{"formula": "Cl2 I4 Rb2 Te1", "sg": "I4/mmm", "case": "gap: HSE06, wavelength: 589, thickness: 500", "xc": "r2SCAN with independent particles and HSE06's gap, at 589 nm", "sub-direct-gap refractive index n(589 nm)": 2.72, "Δn at 589 nm (for hν < direct E_g)": 0.843}
{"formula": "Ag2 As1 S4 Tm1", "sg": "P2", "case": "gap: HSE06, wavelength: 589, thickness: 500", "xc": "PBE with independent particles and HSE06's gap, at 589 nm", "remark": "4f levels left out", "sub-direct-gap refractive index n(589 nm)": 3.71, "Δn at 589 nm (for hν < direct E_g)": 0.998}
{"formula": "GaRhO3", "sg": "R-3", "case": "gap: HSE06, wavelength: 589, thickness: 500", "xc": "r2SCAN with independent particles and HSE06's gap, at 589 nm", "sub-direct-gap refractive index n(589 nm)": 2.49, "Δn at 589 nm (for hν < direct E_g)": 0.079}
{"formula": "Rb2TeI2Cl4", "sg": "P-1", "case": "gap: HSE06, wavelength: 589, thickness: 500", "xc": "r2SCAN+rVV10 with independent particles and HSE06's gap, at 589 nm", "sub-direct-gap refractive index n(589 nm)": 2.44, "Δn at 589 nm (for hν < direct E_g)": 0.842}
{"formula": "ilmenite NaSbO3", "sg": "R-3", "case": "gap: HSE06, wavelength: 589, thickness: 500", "xc": "r2SCAN with independent particles and HSE06's gap, at 589 nm", "sub-direct-gap refractive index n(589 nm)": 1.78, "Δn at 589 nm (for hν < direct E_g)": 0.060}
{"formula": "Ge3 K1 O9 Ta1", "sg": "P-6c2", "case": "gap: HSE06, wavelength: 589, thickness: 500", "xc": "r2SCAN+rVV10 with independent particles and HSE06's gap, at 589 nm", "sub-direct-gap refractive index n(589 nm)": 1.74, "Δn at 589 nm (for hν < direct E_g)": 0.034}
{"formula": "KBO2", "sg": "R-3c", "case": "gap: HSE06, wavelength: 589, thickness: 500", "xc": "r2SCAN+rVV10 with independent particles and HSE06's gap, at 589 nm", "sub-direct-gap refractive index n(589 nm)": 1.55, "Δn at 589 nm (for hν < direct E_g)": 0.080}
{"formula": "Ag1 Mo1 Nb1 O6", "sg": "P21", "case": "gap: G0W0, wavelength: 589, thickness: 500", "xc": "r2SCAN with independent particles and G0W0's gap, at 589 nm", "sub-direct-gap refractive index n(589 nm)": 2.48, "Δn at 589 nm (for hν < direct E_g)": 0.166}
{"formula": "cubic perovskite CsCdF3", "case": "gap: HSE06, wavelength: 589, thickness: 500", "xc": "r2SCAN with independent particles and HSE06's gap, at 589 nm", "sub-direct-gap refractive index n(589 nm)": 1.58, "Δn at 589 nm (for hν < direct E_g)": 0.000}
{"formula": "CaC4O4", "sg": "C2/m", "case": "gap: HSE06, wavelength: 589, thickness: 500", "xc": "r2SCAN with independent particles and HSE06's gap, at 589 nm", "sub-direct-gap refractive index n(589 nm)": 1.87, "Δn at 589 nm (for hν < direct E_g)": 0.572}
{"formula": "Cl1 Ga1 Te1", "sg": "Pnnm", "case": "gap: HSE06, wavelength: 589, thickness: 500", "xc": "r2SCAN+rVV10 with independent particles and HSE06's gap, at 589 nm", "sub-direct-gap refractive index n(589 nm)": 2.60, "Δn at 589 nm (for hν < direct E_g)": 0.381}
{"formula": "CsNb2HO5", "sg": "Pna21", "case": "gap: HSE06, wavelength: 589, thickness: 500", "xc": "r2SCAN with independent particles and HSE06's gap, at 589 nm", "sub-direct-gap refractive index n(589 nm)": 2.19, "Δn at 589 nm (for hν < direct E_g)": 0.052}